DFT results

hydroxylated (101) face of α-cristobalite SiO₂ with 4.9 OH nm⁻² present as single silanols, band of the symmetric C-H stretch of CH3 bonded to O (one mode per cell) at the reacting site after the step O-H* + SiMe3(OMe) → O-SiMe2(OMe)* + CH4, computational cell 1.6 nm² in area by GGA-PBEsol (remark: such values missed their lab check in r2SCAN+rVV10; the product may have lower forms) => harmonic wavenumber 2935 cm⁻¹
amorphous InGaZnO₄ surface with 6.9 OH groups per nm², band of the O-H stretch of weakly hydrogen-bonded OH bonded to Ga (one mode per cell) at the reacting site before the step O-H* + SiMe3(NMe2) → O-SiMe3* + HNMe2, computational cell 1.2 nm² in area by r²SCAN+rVV10 (remark: such values missed their lab check in r2SCAN+rVV10; one small patch, and a learned potential made the glass) => harmonic wavenumber 3688 cm⁻¹, ω_harm (D in place of H) 2685 cm⁻¹